Computed values

SiO2 layer on the (001) surface of silicon, Si atom (bonded to 3 O at 1.58 to 1.59 Å and 1 F at 1.68 Å; bonded to the added F; 1.4 Å into the amorphous SiO2 from the interface) at a regular Si-Si bond with added F (charge +1; 0.2 Å into the amorphous SiO2 from the interface) in a stack; HSE06 ΔSCF (remark: atoms' shifts narrowly missed their lab check; one small model of the interface; the frozen core made Si's shifts 12% too large in test molecules); Si 2p core-level shift relative to the same atom in the defect-free structure: 2.70 eV